At the r2SCAN level, Bi1 Hf1 O6 Sb1 [P312, #149] shows a static permittivity of 34.1. At the r2SCAN+rVV10 level, Zr(SCN)2S [C2/m] shows a static permittivity of 11.6. At the r2SCAN level, CuScS2 [P3m1] shows a static permittivity of 18.0. At the r2SCAN level, NaNb3O8 [Cm] shows a static permittivity of 45.8. At the r2SCAN+rVV10 level, Au1 K1 Po2 [P4/mbm, #127] shows a static permittivity of 15.6. According to r2SCAN+rVV10, B1 O3 Sb1 [P2₁, #4] has a static permittivity of 17.8. According to r2SCAN, CsBF4 [I41/amd] has a static permittivity of 4.6. According to r2SCAN+rVV10, cesium potassium antimonide [Fm3̄m, #225] has a static permittivity of 13.3.